DFT results

hexagonal SrNiAl9 [P63/mmc]; r2SCAN; enthalpy of formation -0.3 eV/atom
Rb3Cu2PuCl9 [C2/m]; r²SCAN+rVV10; saturation magnetic polarisation Js 0.12 T; spin polarisation at the Fermi level 100 %
rhombohedral KSb(PO4)2 [R-3]; r2SCAN; first-order pressure coefficient of the electronic gap 1.7 meV/GPa; calculated slope of Eg versus the natural logarithm of volume -0.04 eV; calculated direct-gap volume deformation potential aV -0.63 eV; B 22.6 GPa
NiGe [C2/m]; r2SCAN; enthalpy of formation -0.2 eV/atom